Ba2RuO5 (P4/mmm)
functional: r²SCAN
states at the Fermi level per eV per atom of its element (Ba 5d): 0.018
states at the Fermi level per eV per atom of its element (Ru 4d): 0.34
states at the Fermi level per eV per atom of its element (O 2p): 0.11

HfPd<sub>5</sub>Sn (P4/mmm, #123)
functional: r²SCAN
permittivity at 633 nm (ε1): 6.3
permittivity at 633 nm (ε2): 42